DFT results

With WC, we obtain for CoRu2Al3 in P-3m1 an excess enthalpy over a mechanical mixture of Pm-3m RuAl and Pm-3m CoAl of -2.623 meV atom⁻¹.